an orthorhombic MnBiO3(001) slab (top layer 2 O, then O) was studied in DFT (r2SCAN), where its work function Φ equals 4.37 eV.
The (20-1) surface of Ta-W-Mo compound TaW8Mo3 [#12] (top layer W, then W, W, W, Mo and W) was studied in DFT (r2SCAN), where its work function Φ equals 4.15 eV.
The (001) surface of YScCu2As4 [P4mm] (ending in Sc over As) was studied in DFT (r2SCAN), where its work function Φ equals 2.64 eV.
The (0001) surface of Sr-La-Ga compound SrLaGa4 [#191] (top layer Sr, then 2 Ga) was studied in DFT (r2SCAN), where its work function Φ equals 3.20 eV.
The (10-10) surface of Li-Ba compound Li4Ba [#194] (top layer 4 Li, then Li) was studied in DFT (r2SCAN), where its work function Φ equals 2.82 eV.
The (100) surface of V-Al compound V7Al45 [#12] (top layer 2 Al, then 2 Al and 2 Al) was studied in DFT (r2SCAN), where its work function Φ equals 4.17 eV.
The (100) surface of Zr-Pd-Al compound Zr6Pd7Al16 [#225] (top layer a half layer of Pd, then Zr) was studied in DFT (r2SCAN), where its work function Φ equals 4.41 eV.
Within DFT (r2SCAN), the (001) surface of Co-Ni compound CoNi5 [#12] (top layer Ni, then Ni, Ni and Co) is found to have a work function Φ of 4.51 eV.